- Co2NiTi (space group P4/mmm), -1.6% isotropic strain within the (100) plane: MACE-MPA-0 (machine-learned potential) volume per atom 11.6 Å^3/atom
- ordered W0.5Mo0.5N (space group P3m1), -0.75% isotropic strain within the (11-20) plane: SevenNet-0 (machine-learned potential) volume per atom 11.9 Å^3/atom